First-principles data

Q: What does vdW-DF-cx give for LaPdGeP (P4/nmm) (remark: doubtful: it includes the strain energy of another functional's geometry)?
A: The heat of formation is -0.95 eV atom⁻¹.

Task: estimate the PBEsol result for tetragonal Zr8Cu (I4/mmm).
Answer: bulk elastic modulus 98 GPa

Task: estimate the HISS result for an ultrathin sheet of CaPb2O2Cl2.
Answer: computed maximum gap around the Fermi energy 4.605 eV and computed HOMO-LUMO energy gap ΔEHL 4.605 eV

Task: estimate the MS-PBEl result for the neutral fluorine interstitial in orthorhombic NaO (disodium peroxide) (Cmce) (32 atoms/cell).
Answer: total spin magnetic moment of the cell 1 μB and highest spin moment of any atom 0.124 μB

Task: estimate the PBEsol result for a neutral hafnium vacancy in monoclinic Hf2Fe7 (C2/m) (hafnium-rich, 36 atoms/cell).
Answer: E_form 4.46 eV

Q: What does r²SCAN give for a silver atom occupying a copper lattice site in tetragonal ZrCuGeAs (P4/nmm) (1 out of 8)?
A: The density of states N(E) averaged over approximately EF ± 0.4 eV is 0.164 states/eV per atom.

Q: What does PBEsol+U give for the neutral copper interstitial in trigonal RbKTeF6 (P3) (27 atoms/cell)?
A: The total spin magnetic moment of the cell is 1 μB and the highest spin moment of any atom is 0.509 μB.

Task: estimate the PBEsol result for Sc3ZrGa12 (P4/mmm).
Answer: density of states N(E) averaged over approximately EF ± 0.4 eV 0.359 states/eV per atom